DFT results

* hydroxylated m-ZrO2(-111) with 4.5 bridging OH/nm², reaction Ru(tmm)(CO)3 → Ru(tmm)(CO)2* + CO (Ru(tmm)(CO)3 = tricarbonyl(trimethylenemethane)ruthenium) at a full inhibitor layer of bis(dimethylamino)dimethylsilane (bound by SiMe2(NMe2)2 + H* → SiC4H12N* + C2H7N; 2.3 per nm²), lateral cell area 1.33 nm², under 10 Pa of gas: transition-state theory on ωB97M-V//r2SCAN+rVV10 (remark: not checked against measurements; from a constrained structure, not a true saddle; the reference layer relaxed to a lower form; with estimated vibrations) log10 of the rate constant of the reaction from the adsorbed state in s⁻¹ (250 °C) -44.7
* amorphous In-Ga-Zn oxide (In:Ga:Zn = 2:1:1), O atom (bonded to 2 In, 1 Ga and 1 Zn at 1.85 to 2.33 Å), defect-free, quenched sample 5: HSE06 on r2SCAN geometries (remark: such values missed their lab check; a learned potential made the glass) quadrupole coupling C_Q of ¹⁷O -1.91 MHz
* amorphous SiO2 with 4.1 OH/nm², reaction O-[C4H12NSi]* + AlMe2(OiPr) → O-AlMe(OiPr)* + [C4H12NSi]Me (AlMe2(OiPr) = isopropoxodimethylaluminium) at a full inhibitor layer of bis(dimethylamino)dimethylsilane (bound by SiMe2(NMe2)2 + H* → SiC4H12N* + C2H7N; 2.1 per nm²), less one molecule per cell,, slab cell with a surface area of 1.45 nm²: r2SCAN+rVV10 (remark: not checked against measurements; one patch of a glass that a learned potential made; the reference layer relaxed to a lower form; the slab has a lower form) transition-state energy (relative to the separated reactants) 0.67 eV, activation barrier (from the adsorbed state) 2.28 eV, reaction energy (from the separated reactants to the adsorbed products) -1.28 eV, reaction energy (from the separated reactants to the separated products) -0.76 eV
* amorphous Al2O3 with 7.2 OH/nm², reaction [C6H6N]* + MoOF4 → F* + [C6H6N]MoOF3 at a full inhibitor layer of aniline (bound by aniline + OH* → C6H6N* + H2O; 4.5 per nm²), less one molecule per cell,, slab cell with a surface area of 1.11 nm²: r2SCAN+rVV10 (remark: not checked against measurements; one patch of a glass that a learned potential made; the slab has a lower form) reaction energy (from the separated reactants to the separated products) -0.20 eV
* reaction Cu(acac)2* → Cu(acac)* + acac* on Al-terminated θ-CuAl2(001) precovered with 5.5 C2H5 per nm², 1.83 nm² cell, acac: acetylacetonate: harmonic transition-state theory on RPBE//rev-vdW-DF2 (remark: the surface itself rearranges; it may split as it lands; the layer rearranges into a higher form than its reference, and a lower one may exist; getting through the layer probably has a higher barrier; may be too fast, as any rise to the separated fragments isn't counted; the reactant is unbound in this method, so this means little) log10 of the forward rate constant in s⁻¹ (200 °C) -20.2, log10 of the forward rate constant in s⁻¹ (300 °C) -15.1, log10 of the forward rate constant in s⁻¹ (400 °C) -11.4
* HF attack on a Si(NH2)3-NHSi(CH3)3 cluster representing SiCN with Si–N bond rupture in aqueous medium, associative pathway, 3 additional explicit waters, etchant concentration 1 mol/L: ωB97M-V/SMD//B3LYP-D4 (remark: this method missed its lab check; the change with temperature is unreliable; probably overstates the barrier, as another protonated group would leave first; ωB97M-V's Si-N barriers are far below those from measured etch rates) Gibbs energy barrier at 80 °C (largest rise from the reactants or any minimum reached first) 55.9 kJ/mol, log10 of the Eyring rate per bond in s⁻¹ (80 °C, 1 mol/L of etchant) 4.6
* a-InGaZnO4, O atom (bonded to 2 In and 1 Ga; 3.82 Å from the defect) at interstitial H (charge -1; as H on metal; nearest metals In at 1.8 Å, In at 1.8 Å, Ga at 2.7 Å, Ga at 3.1 Å and In at 3.2 Å): r²SCAN (remark: such values missed their lab check; a learned potential made the glass; usually not the lowest form at this charge) quadrupole coupling C_Q of ¹⁷O 3.76 MHz, field-gradient asymmetry η 0.19
* Y-doped monoclinic Hf0.5Zr0.5O2 (P21/c) with Y on 12.5% of cation sites and charge-compensating vacancies on 3.12% of O sites, σ = 0, single SQS configuration, Hf14Zr14Y4O62: r2SCAN+rVV10 density 7.529 g/cm³, effective polar phonon frequency 338 cm-1
* monoclinic hafnium dioxide (No. 14), Hg substituting for Hf, total spin moment of 1 μB in the -3 charge state and 0 μB in the -4 charge state, with a metastable structure in the -3 charge state: HSE06 (remark: one charge is never the lowest (negative U); it has rearranged away from the named sites; the host also self-traps holes; such barriers missed their lab check, and real ones can be far lower) classical capture barrier from the configuration-coordinate curves (hole capture at charge -4) 2.29 eV, Marcus capture barrier (hole capture at charge -4) 1.01 eV
* gas-phase ligand exchange Ru(Me-amd)2(CO)2 + SiH2Cl2 → Ru(Me-amd)Cl(CO)2 + SiH2ClN(C(CH3)(NCH3))(CH3), Me-amd: N,N'-dimethylacetamidinate: ωB97M-V//ωB97X-D3(BJ) (ωB97X-V for some structures) (remark: not checked against measurements) reaction enthalpy at 298 K 42.9 kJ/mol, Gibbs energy of reaction at 100 °C and 1 bar 35.7 kJ/mol, Gibbs energy of reaction at 200 °C and 1 bar 33.0 kJ/mol, Gibbs energy of reaction at 300 °C and 1 bar 30.1 kJ/mol, Gibbs energy of reaction at 400 °C and 1 bar 27.0 kJ/mol
* gas-phase reaction Mo(C2H4)(CO)5 → Mo(C2H4)(CO)4 + CO: a collision-limit estimate on PBE0-D3(BJ) (remark: not checked against measurements) log10 of an upper bound on the high-pressure rate constant in s⁻¹ (200 °C) 2.0, log10 of an upper bound on the high-pressure rate constant in s⁻¹ (300 °C) 4.8, log10 of an upper bound on the high-pressure rate constant in s⁻¹ (400 °C) 6.8
* C (Fd-3m), vacancy of C next to a vacancy of C, charge +1, spin 1/2, about Cs symmetry, nucleus: C with 4 C at 1.54 to 1.56 Å, 2.43 Å from the atom with the most spin, mean of 2 alike, the higher in isotropic coupling's size of 2 such: HSE06 (remark: may be spin-contaminated) isotropic ¹³C hyperfine coupling a 22.3 MHz, axial ¹³C hyperfine coupling b (A∥ = a + 2b) 3.16 MHz, net spin on the atom (in its Voronoi cell) 0.025 electrons, net s spin on the atom (in its PAW sphere) 0.003 electrons, net p spin on the atom (in its PAW sphere) 0.015 electrons
* uncoated Cu2O(111) substrate, ordered monolayer of the sulfonic acid C4H10O3S (R-SO3H → RSO3* + H*, R = butyl, H* on a surface anion), 3.23 molecules/nm², 1 per cell: rev-vdW-DF2 (remark: this kind of calculation missed its lab check; such tilts were far too large; a non-stoichiometric surface may be more stable; includes a rearrangement of the surface) tilt of the tails from the surface normal 62 degrees
* clean RuAl(110) with adsorbed SiF2, adsorbed as the whole molecule, 1.00 per square nanometre: rev-vdW-DF2 shortest bond from adsorbate Si to surface Ru 2.38 Å
* gas-phase reaction AlH(CH3)F → Al(CH3)F + H: a collision-limit estimate on CCSD(T)//PBE0-D3(BJ) with Lindemann falloff (remark: not checked against measurements) log10 of an upper bound on the rate constant in s⁻¹ (300 °C, in 100 Pa of N2) -16.1
* gaseous SiH3(hmds), name: (bis(trimethylsilyl)amino)silane: ωB97M-V//ωB97X-D3(BJ) change in the cation's energy on relaxing from the neutral's geometry -0.52 eV
* gas-phase reaction C2H2 → CHC + H: optB88-vdW//PBE0-D3(BJ) reaction enthalpy at 298 K 557.5 kJ/mol
* As in place of one Al atom in the top plane of the Al-terminated Al3Ta(110) surface: rev-vdW-DF2 height of As above the clean surface's top atoms 0.11 Å, displacement of As from the lattice site 0.11 Å, distance from As to the nearest Al 2.72 Å, distance from As to the nearest Ta 2.90 Å, Bader charge of As -1.29 e, largest displacement of a host atom 0.04 Å
* zincblende gallium(III) arsenide, Li substituting for Ga, defects of charge -2 at 1 × 10²⁰ cm⁻³, no scattering by free electrons or holes: HSE06 (partly with r2SCAN force constants) + T-matrix and Boltzmann transport (remark: the same calculation in r2SCAN missed its lab check on dopants that give free carriers; the defect's scattering is probably a little low; the change in the bonds probably reaches beyond the atoms calculated; from a small supercell, whose images affect the defect strongly) lattice thermal conductivity at 300 K (with only the defect's force-constant change) 25.0 W/(m K)
* cyclo-CH2CH2CH2CH2CH2CH2 adsorbed on Ru(10-15): r2SCAN+rVV10//rev-vdW-DF2 (remark: the same calculation in rev-vdW-DF2 missed its lab check on binding energies) harmonic free energy of adsorption at 10 Pa (200 °C) 0.05 eV, harmonic free energy of adsorption at 10 Pa (300 °C) 0.28 eV, harmonic free energy of adsorption at 10 Pa (400 °C) 0.51 eV
* iridium (No. 225), freestanding 0.77 nm (100) film, 4-atomic-layer slab, ordered H adsorption on the top side at a coverage of 6.7 × 10¹⁴ atoms/cm², conduction along [001] at 300 K: PBEsol + non-self-consistent spin-orbit coupling on rescaled r2SCAN geometries (remark: not checked against measurements) ballistic conductance per width (Fermi level shifted by -0.2 eV) 14.7 G₀/nm, ballistic conductance per width (Fermi level shifted by -0.1 eV) 15.5 G₀/nm, ballistic conductance per width (Fermi level shifted by +0.1 eV) 14.4 G₀/nm, ballistic conductance per width (Fermi level shifted by +0.2 eV) 13.7 G₀/nm
* β-silicon nitride (No. 176), Pt substituting for Si, net magnetization 1 μB (q = -1), 0 μB (q = -2): DD-r2SCAN (remark: the spin is unsure; a lower electronic state was found; from an extrapolated curve; such barriers missed their lab check, and real ones can be far lower) classical capture barrier from the configuration-coordinate curves (hole capture at charge -2) 2.10 eV
* osmium monosilicide (No. 221), Si_Os–V_Os defect complex: r²SCAN (remark: this method missed its lab check on diffusion in compounds; its lowest form is 2 × Os vacancy plus Si interstitial; uses lower magnetic states in which it wasn't relaxed) migration barrier 3.12 eV, activation energy of diffusion, formation plus migration (stoichiometric crystal at 300 °C) 6.51 eV, migration barrier counted from the lowest metastable state on its path 2.54 eV, saddle-point energy relative to the unreconstructed defect 3.05 eV
* CH3NC* → CH3N* + C* on the Si-terminated C49-TiSi2(021) surface (a < c < b): optB88-vdW//rev-vdW-DF2 (remark: not checked against measurements) reaction energy (each species adsorbed separately) -1.23 eV
* Fe–Sr pair (neutral atoms, isolated), lowest electronic state found, unrestricted calculation: scalar-relativistic Hartree-Fock (remark: unlike r2SCAN's) net number of unpaired spins (1.6 Å apart) 4, net number of unpaired spins (1.8 Å apart) 4, net number of unpaired spins (2 Å apart) 4, net number of unpaired spins (2.2 Å apart) 4
* He–Au pair (neutral atoms, isolated), most stable electronic state found, E = 0 for the dissociated atoms: scalar-relativistic MP2 (remark: not checked against measurements) interaction energy (0.35 Å apart) 715.9 eV, interaction energy (0.4 Å apart) 504.5 eV, interaction energy (0.45 Å apart) 361.9 eV, interaction energy (0.5 Å apart) 263.9 eV, interaction energy (0.6 Å apart) 146.7 eV, interaction energy (0.7 Å apart) 85.60 eV
* defect complex V_O + 2 F near the heterointerface of an amorphous Al2O3 film on amorphous InGaZn4O7, in the amorphous InGaZn4O7, 0.2 Å away from interface 2: HISS (remark: one site in one model; not checked against measurements) binding energy (positive if bound) relative to 2 free F atoms (charge 0 before and after) 10.05 eV, binding energy (positive if bound) relative to 2 free F atoms (Fermi level at the CBM of amorphous InGaZn4O7) 10.05 eV
* amorphous In-Ga-Zn oxide (In:Ga:Zn = 3:1:1), In atom (bonded to 5 O; 3.63 Å from the defect) at an O vacancy (charge +2; the missing O was bonded to 3 In; nearest metals In at 2.2 Å, In at 2.2 Å, In at 2.7 Å, In at 3.4 Å and In at 3.6 Å): HSE06 on r2SCAN geometries (remark: such values missed their lab check, which had only other elements; a learned potential made the glass; includes a lasting rearrangement of the glass) quadrupole coupling C_Q of ¹¹⁵In 311 MHz
* CH3N adsorbed on Co(0001): RPBE//rev-vdW-DF2 (remark: the same calculation in rev-vdW-DF2 missed its lab check) formation energy (against CH4(g), NH3(g) and H2(g)) 1.24 eV
* Σ19 (116)[1-10] symmetric tilt grain boundary in rock-salt MgO: HSE06 (remark: not checked against measurements) grain boundary energy 2.174 J/m²
* gaseous Ru(O)H, name: hydridooxoruthenium: ωB97X-D3(BJ) zero-point energy 0.227 eV
* Cr(CO)6 on clean Si(100)-p(2×2) with buckled dimers, adsorbed as the whole molecule, 0.85 per square nanometre: rev-vdW-DF2//r2SCAN+rVV10 (remark: the same calculation in r2SCAN+rVV10 missed its lab check) adsorption energy (negative if bound) -0.54 eV